First-principles data

Compound & Symmetry & System & Method & Remark & Conduction band minimum below the vacuum level [eV] \\
\hline
Ag$_2$TeS(100) surface & Cmc2$_1$, #36 & 4.4 Å thick film & DFT-HSE06 & - & 3.5 \\
InAl$_3$PAs$_3$(11$\bar{2}$0) surface & P3m1, #156 & 8.1 Å thick film & HISS & - & 3.5 \\
Pb$_6$STe$_5$(10$\bar{1}$0) surface & P$\bar{3}$m1, #164 & 11.7 Å thick film & DFT-PBEsol & - & 4.2 \\
InAl$_3$As$_3$Sb(11$\bar{2}$0) surface & P3m1, #156 & 10.4 Å thick film & DFT-r2SCAN & - & 3.8 \\
BiSbTe3 & R3m & sheet, 2 layers & rev-vdW-DF2 & doubtful & 4.7 \\
Sc$_2$S$_3$(001) surface & Fddd, #70 & 21.8 Å thick film & MS0 & - & 4.0 \\
YAlCO(11$\bar{2}$0) surface & P6$_3$mc, #186 & 3.4 Å thick film & r²SCAN+D3(BJ) & - & 1.8 \\
NaBeP(11$\bar{2}$0) surface & P6$_3$/mmc, #194 & 7.3 Å thick film & DFT-r2SCAN & - & 2.6 \\